Computed values

a single Co adatom on Cu(110) by transition-state theory on PBEsol with r2SCAN+rVV10's prefactor (remark: the same calculation in r2SCAN+rVV10 missed its lab check on barriers; the prefactor is assumed, and may be tenfold off) → Γex per path for adatom exchange with a surface atom at 25 °C 8e+07 s⁻¹, Γex per path for adatom exchange with a surface atom at 100 °C 7.1e+08 s⁻¹, Γex per path for adatom exchange with a surface atom at 250 °C 8.5e+09 s⁻¹, Γex per path for adatom exchange with a surface atom at 400 °C 3.4e+10 s⁻¹
a single Cu adatom on two layers of pseudomorphic Pd on W(110) by transition-state theory on RPBE with r2SCAN+rVV10's prefactor (remark: not checked against measurements; probably depends on the cell's size; the added element's arrangement is assumed; the prefactor is assumed, and may be tenfold off) → Γex per path for adatom exchange with a surface atom at 25 °C 0.00011 s⁻¹, Γex per path for adatom exchange with a surface atom at 100 °C 0.23 s⁻¹, Γex per path for adatom exchange with a surface atom at 250 °C 1400 s⁻¹, Γex per path for adatom exchange with a surface atom at 400 °C 180000 s⁻¹
Mo adatom (single) on Mo(110), top layer Mo_3Au in composition by transition-state theory on r2SCAN+rVV10 (remark: not checked against measurements; the adatom is metastable, as it's lower once it enters or rearranges the surface; the added element's arrangement is assumed; the prefactor is assumed, and may be tenfold off) → Γex per path for adatom exchange with a surface atom at 25 °C 0.00018 s⁻¹, Γex per path for adatom exchange with a surface atom at 100 °C 0.32 s⁻¹, Γex per path for adatom exchange with a surface atom at 250 °C 1600 s⁻¹, Γex per path for adatom exchange with a surface atom at 400 °C 180000 s⁻¹
single Mo adatom on the Ru_0.75Sn_0.25 top layer of Ru(0001) by transition-state theory on r2SCAN+rVV10 with PBEsol's prefactor (remark: not checked against measurements; the slab's magnetism may be an artefact; the added element's arrangement is assumed; the prefactor is assumed, and may be tenfold off) → Γex per path for adatom exchange with a surface atom at 25 °C 6.5e-20 s⁻¹, Γex per path for adatom exchange with a surface atom at 100 °C 1.5e-13 s⁻¹, Γex per path for adatom exchange with a surface atom at 250 °C 2.7e-06 s⁻¹, Γex per path for adatom exchange with a surface atom at 400 °C 0.029 s⁻¹
a single Ru adatom on Co(0001) with In in a quarter of its top layer by transition-state theory on RPBE (remark: not checked against measurements; the adatom is metastable, as it's lower once it enters or rearranges the surface; the added element's arrangement is assumed; the prefactor is assumed, and may be tenfold off) → Γex per path for adatom exchange with a surface atom at 25 °C 3.8e-12 s⁻¹, Γex per path for adatom exchange with a surface atom at 100 °C 2.3e-07 s⁻¹, Γex per path for adatom exchange with a surface atom at 250 °C 0.067 s⁻¹, Γex per path for adatom exchange with a surface atom at 400 °C 71 s⁻¹
single Ir adatom on a pseudomorphic Cu monolayer on Ir(111) by transition-state theory on PBEsol with r2SCAN+rVV10's prefactor (remark: not checked against measurements; the added element's arrangement is assumed; the prefactor is assumed, and may be tenfold off; only a scale, as the barrier is under 3 kT) → Γex per path for adatom exchange with a surface atom at 400 °C 1.5e+11 s⁻¹
Mo/Al(110) (single adatom) by transition-state theory on PBEsol with r2SCAN+rVV10's prefactor (remark: the same calculation in r2SCAN+rVV10 missed its lab check on barriers; the adatom is metastable, as it's lower once it enters or rearranges the surface; the prefactor is assumed, and may be tenfold off) → Γex per path for adatom exchange with a surface atom at 25 °C 8.4e+10 s⁻¹, Γex per path for adatom exchange with a surface atom at 100 °C 1.9e+11 s⁻¹
single Ru adatom on the Ta_0.75Ga_0.25 top layer of Ta(110) by transition-state theory on r2SCAN+rVV10 (remark: not checked against measurements; the added element's arrangement is assumed; the prefactor is assumed, and may be tenfold off) → Γex per path for adatom exchange with a surface atom at 25 °C 0.00067 s⁻¹, Γex per path for adatom exchange with a surface atom at 100 °C 0.97 s⁻¹, Γex per path for adatom exchange with a surface atom at 250 °C 3900 s⁻¹, Γex per path for adatom exchange with a surface atom at 400 °C 390000 s⁻¹